Computed values

| formula | space group | system | theory | remark | result |
|---|---|---|---|---|---|
| loss of one H atom from adsorbed CH2CHCHCH to the surface, forming CHCHCHCH* and H*, on Al-terminated CuAl2(001) (θ phase) | - | - | r²SCAN+rVV10//rev-vdW-DF2 | not checked against measurements | reaction energy (each species adsorbed separately) 0.76 eV |
| gas-phase reaction InH3(OMe2) → InH3 + Me2O | - | - | ωB97M-V//PBE0-D3(BJ) | this method missed its lab check | bond dissociation enthalpy at 298 K 57.1 kJ/mol; Gibbs energy of reaction at 298 K and 1 bar 21 kJ/mol; Gibbs energy of reaction at 500 K and 1 bar -5 kJ/mol; Gibbs energy of reaction at 700 K and 1 bar -30 kJ/mol |
| the reaction CH3NH2* → CH3* + NH2* on Ru(0001) | - | - | r²SCAN+rVV10//rev-vdW-DF2 | not checked against measurements | reaction energy (each species adsorbed separately) -0.56 eV |
| amorphous InGaZnO4 (cooled at 270 K/ps) | - | O atom (bonded to 2 In and 1 Ga; 3.14 Å from the defect) at an O vacancy (charge 0; the missing O was bonded to 2 In and 2 Zn; nearest metals Zn at 1.5 Å, Zn at 1.9 Å, In at 1.9 Å, In at 2.4 Å and Ga at 3.5 Å) | r2SCAN meta-GGA | such values missed their lab check; a learned potential made the glass | quadrupole coupling C_Q of ¹⁷O 4.63 MHz; field-gradient asymmetry η 0.42 |
| baddeleyite (zirconium dioxide) | - | V_O–V_O complex, charge +1, spin 1/2, on the O site with 4 Zr at a mean 2.21 Å and the O site with 3 Zr at a mean 2.09 Å, about C1 symmetry, nucleus: O with 4 Zr at 2.12 to 2.34 Å, 4.43 Å from the atom with the most spin | r²SCAN on HSE06 geometries | - | quadrupole coupling eQVzz/h of ¹⁷O 0.56 MHz; net spin on the atom (in its Voronoi cell) 0.063 electrons |
| amorphous indium gallium zinc oxide with an atomic ratio of In:Ga:Zn = 4:2:3 | - | O atom (bonded to 2 In and 1 Zn; 3.32 Å from the defect) at an O vacancy (charge +2; the missing O was bonded to 4 In; nearest metals In at 2.3 Å, In at 2.3 Å, In at 2.6 Å, In at 2.6 Å and In at 3.3 Å) | LAK on r²SCAN geometries | such values missed their lab check; a learned potential made the glass | quadrupole coupling C_Q of ¹⁷O 5.24 MHz |
| alpha-gallium(III) oxide | - | point defect F_O, charge +1, no free-carrier scattering, averaged over directions | HSE06 (partly with r²SCAN force constants) + T-matrix and Boltzmann transport | the same calculation in r2SCAN missed its lab check on dopants that give free carriers; the defect's scattering is probably a little low | threshold defect concentration (lowering the lattice thermal conductivity at 300 K by 10%) 3.8e+20 cm⁻³ |
| gas-phase dissociation SiMe2Br⁺ → SiMe2 + Br⁺ | - | - | ωB97M-V//ωB97X-D3(BJ) | not checked against measurements | dissociation energy at 0 K 8.08 eV |
| gas-phase reaction WCp(CO)2(NO) → WCp(CO)2 + NO | - | - | r²SCAN-D4//PBE0-D3(BJ) | not checked against measurements; a ground state's spin is unsure | bond dissociation enthalpy at 298 K 426.6 kJ/mol |
| zinc oxide (ZnO) | - | point defect Y_Zn, charge +1, no free-carrier scattering, 1e20 defects/cm³ | r²SCAN + T-matrix and Boltzmann transport | this method missed its lab check on dopants that give free carriers; the defect's scattering is probably a little low | lattice thermal conductivity at 300 K (perpendicular to c) 31.1 W/(m K); lattice thermal conductivity at 300 K (along c) 30.1 W/(m K) |
| elementary step SiCl2I* → SiCl2* + I* at the Co/Si-terminated (100) surface of CoSi | - | - | optB88-vdW//rev-vdW-DF2 | the same calculation in rev-vdW-DF2 missed its lab check; the top lies below the separated reactants or products | activation barrier from the adsorbed reactant 0.11 eV |
| aqueous-phase attack of the OH⁻ ion that cleaves the Si–N bond of Si(NHSiH3)2(NH2)-NH2 (a cluster representing silicon nitride) | - | 3 further explicit waters, etchant at 1 mol/L, associative path | ωB97M-V/SMD//B3LYP-D4 | this method missed its lab check; ωB97M-V's Si-N barriers are far below those from measured etch rates | gas-phase electronic part of the Gibbs energy barrier at 25 °C -68.7 kJ/mol; continuum solvation part of the Gibbs energy barrier at 25 °C 58.0 kJ/mol; zero-point part of the Gibbs energy barrier at 25 °C 12.1 kJ/mol; thermal enthalpy part of the Gibbs energy barrier at 25 °C -2.9 kJ/mol; entropic (-TΔS) part of the Gibbs energy barrier at 25 °C 60.6 kJ/mol |
| transformation of Br2 plus Si(OH)(SiH3)3 into SiBr(OH)(SiH3)2 plus SiH3Br under aqueous conditions | - | undissociated molecules at 1 mol/L in pure water, no explicit solvent | LC-ωPBE-D3(BJ)/SMD//B3LYP-D4 | checked against only a few measurements | Gibbs energy of reaction at 25 °C -290.4 kJ/mol |
| the Al adatom on Al/Sc-terminated C15 Al2Sc(110) | - | ideal cut, lowest-energy termination | PBEsol + transition-state theory with r²SCAN vibrations | the same calculation in r2SCAN missed its lab check on pure metals' adatoms; this ideal face wouldn't be stable in equilibrium | log10 of the defect's own diffusion coefficient in cm²/s at 300 °C (along [-110]) -15.9 |
| bare W(110) | - | reaction Mo(C6H6)2 → Mo(C6H6)* + C6H6*, 1.13 nm² cell | optB88-vdW//r²SCAN+rVV10 | not checked against measurements; a structure isn't fully relaxed | reaction energy (from the separated reactants to the adsorbed products) -4.71 eV |
| the product complex of the gas-phase protolysis Mo(CH2CHCH2)Cp(CO)2 + HI → Mo(CH2CHCH2)I(CO)2 + CpH | - | singlet | PW6B95-D3(BJ)//ωB97X-D3(BJ) | not checked against measurements | enthalpy at 298 K relative to the separated reactants 9.1 kJ/mol |
| bare Ti(0001) | - | etch step ClF3(g) → Cl (on 3 Ti) + 3 F (each on 3 Ti) (ClF3 breaking its Cl-F bond), 1.19 nm² cell | r²SCAN+rVV10 | r2SCAN+rVV10's magnetism here may be an artefact | zero-point correction to the reaction energy (from the separated reactants to the product) 0.01 eV |
| Ni adatom on freestanding monolayer 1T-PtSe2 | - | - | HSE06 hybrid DFT | such sites, shapes and spins missed their lab check | net spin moment (charge +2) 2 μB; distance from the Ni atom to its nearest neighbour, Se (charge +2) 2.41 Å; height of the Ni atom above the sheet's outer atomic plane (charge +2) 1.27 Å; Bader charge of the Ni atom (charge +2) 0.78 e; net spin moment (charge +1) 1 μB; distance from the Ni atom to its nearest neighbour, Se (charge +1) 2.44 Å |
| the reaction Ti(N(CH3)2)3Cp(g) + 1/2 [Al(N(CH3)2)3]2(g) + 15/2 H2(g) → TiAl(s) + 3 HN(CH3)2(g) + 3 CH3NCH2(g) + 5 CH4(g) | - | - | ωB97M(2) with measured sublimation enthalpies and rev-vdW-DF2's formation energy of the solid | the same calculation in ωB97M-V missed its lab check | reaction enthalpy at 298 K 1.10 eV |
| pristine monoclinic HfO2(001) | - | surface Hf atom (bonded to 4 O and 2 H; 0.9 Å below the adsorbate-free surface's top heavy atom) beside reacted SiH4 (split into SiH3 (on Hf and O) and H (on Hf)), coverage 0.95 per nm² | PBEsol ΔSCF on r²SCAN+rVV10 geometries | its lab check passed, but had no case like this; the surface is metastable, as it has a lower form; other products may be lower; less sure for a transition metal in a compound | core-level Hf 4f7/2 binding-energy shift (relative to the substrate's own line) -0.10 eV |
| abstraction reaction TiBr4 + SiCl3 → TiBr3 + SiBrCl3 in the gas phase | - | - | ωB97M-V//ωB97X-D3(BJ) | this method missed its lab check on transition metals' reaction enthalpies | reaction enthalpy at 298 K -114.5 kJ/mol; Gibbs energy of reaction at 100 °C and 1 bar -118.2 kJ/mol; Gibbs energy of reaction at 200 °C and 1 bar -119.4 kJ/mol; Gibbs energy of reaction at 300 °C and 1 bar -120.6 kJ/mol; Gibbs energy of reaction at 400 °C and 1 bar -121.8 kJ/mol |
| 3C-silicon carbide | F-43m | B_C–B_C complex, in its lowest form at each charge | DD-r²SCAN | not checked against measurements | relaxation volume (charge +1, Fermi level at the valence band top) 8.6 Å³; relaxation volume (charge +1, Fermi level at the conduction band bottom) 8.3 Å³; slope of the formation energy with tensile biaxial strain in the (001) plane (charge +1, Fermi level at the valence band top, minimum over orientations) -214 meV/%; slope of the formation energy with tensile biaxial strain in the (001) plane (charge +1, Fermi level at the valence band top, maximum over orientations) -79 meV/%; slope of the formation energy with tensile strain under uniaxial stress along [110] (charge +1, Fermi level at the valence band top, minimum over orientations) -163 meV/%; slope of the formation energy with tensile strain under uniaxial stress along [110] (charge +1, Fermi level at the valence band top, maximum over orientations) 79 meV/% |
| Cl-terminated Si(001)-(2×1) except at the reaction site | - | reaction SiH2Cl2(g) → SiHCl2* + H* (dissociative adsorption) at the two atoms of one dimer (bare Si and bare Si), 2.36 nm² cell | transition-state theory on HSE06-D3(BJ)//r²SCAN+rVV10 with a CCSD(T) cluster correction | r2SCAN+rVV10 missed its lab check on barriers | log10 of the rate constant of crossing the barrier in s⁻¹ (from the adsorbed state, 800 °C) 9.9; log10 of the rate constant of crossing the barrier in s⁻¹ (from the adsorbed state, 1000 °C) 10.3 |
| one In atom inserted into a silicon-rich a-SiN:H network containing 13% hydrogen | - | charge +3, mean over cells' lowest sites | r2SCAN meta-GGA | this method missed its lab check; the glass is a bond-switching model | distance from In to its nearest atom 2.42 Å |
| polar orthorhombic (Pca21) Hf0.5Zr0.5O2 with C on 12.5% of the cation sites | - | stress-free, one quasi-random Hf14Zr14C4O64 cell | HSE06 hybrid DFT | not checked against measurements; uncertain, as one strain is very soft | Hill bulk modulus 160 GPa; Hill shear modulus 74 GPa |
| hafnium tetraiodide (HfI4) | C2/c | - | RPBE//rev-vdW-DF2 | not checked against measurements; has imaginary modes | harmonic enthalpy of formation at 298 K (from solid Hf and I2 gas at 1 bar) -0.898 eV/atom |
| isolated Mn⁰–Mo⁰ atom pair | - | lowest electronic state found | scalar-relativistic r²SCAN | - | highest occupied orbital energy (2 Å apart) -2.93 eV; highest occupied orbital energy (2.2 Å apart) -3.57 eV |
| amorphous phase of SiO2 | - | one Ar atom, at one cell's bottleneck, in a ring of 8 Si and 8 O atoms, centred 2.03 Å from the nearest atom of the undisturbed glass, closest contact Ar to O 2.62 Å | r²SCAN+rVV10 | not checked against measurements; a learned potential made the glass | barrier to permeation (highest point of the easiest path through the glass, relative to the free gas) 1.17 eV; barrier to diffusion (highest point of the easiest path through the glass, relative to the lowest site) 1.46 eV; zero-point correction to the barrier to permeation 0.02 eV |
| amorphous In-Ga-Zn oxide (In:Ga:Zn = 3:1:2) | - | In atom (bonded to 5 O at 2.08 to 2.23 Å) (the lower in coupling of 2 such), defect-free, quenched sample 1 | r2SCAN meta-GGA | such values missed their lab check, which had only other elements; a learned potential made the glass | quadrupole coupling C_Q of ¹¹⁵In -130 MHz; field-gradient asymmetry η 0.65 |
| gas-phase dissociation HfCl2(OMe)2⁺ → HfCl2(OMe) + OCH3⁺ (rearranged) | - | - | ωB97M-V//ωB97X-D3(BJ) | not checked against measurements | dissociation energy at 0 K 2.33 eV |
| bare Ir(111) | - | Ti atom (bonded to 4 Cl, and to 2 Ir of the surface) of intact adsorbed TiCl4, coverage 0.98 per nm² | PBEsol ΔSCF on r²SCAN+rVV10 geometries | its lab check passed, but had no case like this; its calibration, in a metal, may not carry over; less sure for a transition metal in a compound | core-level Ti 2p3/2 binding energy (from the Fermi level, calibrated to one measured line) 455.14 eV |
| Pt2Si | I4/mmm | antisite disorder, long-range order parameter 0.75, where 1 is ordered and 0 random | DFT (PBEsol) | even the perfect host changes shape in PBEsol, so it may not keep this structure; the lattice partly rebuilt itself on relaxing; a cell changed shape, which a film might not allow | density 14.9 g/cm³; volume change from the perfect crystal with as many sites (uncertain by 0.5 points or more) 2.0 % |